{"formula": "ordered YSc0.5In0.5N2", "sg": "C2/m, #12", "xc": "DFT-LDA", "volume [Å³/atom]": 12.8}
{"formula": "CaCoGe", "sg": "P4/nmm, #129", "case": "at 9 gigapascals", "xc": "DFT (PBEsol)", "volume [Å³/atom]": 16.5}
{"formula": "NaSrHgBi", "sg": "F-43m, #216", "xc": "DFT-LDA", "remark": "doubtful", "hole mass (harmonic mean over directions) [m_e]": 0.284}
{"formula": "CuTePSe", "sg": "R3m, #160", "xc": "SCAN+rVV10", "formation energy [eV/atom]": 0.12}